Computed values

| Compound | System | Method | Remark | ⁷¹Ga quadrupole coupling constant (C_Q) [MHz] |
|---|---|---|---|---|
| a-InGaZnO<sub>4</sub> (cooling rate 270 K/ps) | Ga atom (bonded to 5 O at 1.80 to 2.08 Å), no defects, quench #8 | HSE06 on r²SCAN geometries | such values missed their lab check; a learned potential made the glass | 16.7 |